Y2Sc2AlIn3N8 (P2) by optB88-vdW (remark: doubtful: it includes the strain energy of another functional's geometry) -> ΔH$_{f}$ -1.1 eV atom⁻¹
monoclinic ordered Cd$_{0.5}$Zn$_{0.5}$WO$_{4}$ (P2), neutral V$_{\mathrm{W}}$ center (4-fold site), periodic cell with 24 atoms by HSE06@PBE -> theoretical largest energy gap near the Fermi level 4.570 eV, theoretical energy gap between occupied and unoccupied states 4.570 eV
hexagonal NbTiN$_{2}$ (P-6m2), neutral V$_{\mathrm{Ti}}$ center, periodic cell with 36 atoms by PBE -> average outward movement of the atoms coordinating the defect site 0.093 Å, max. displacement of host atoms 0.102 Å
MoS$_{2}$, 2D sheet by LDA -> electron affinity (EA) 4.4 eV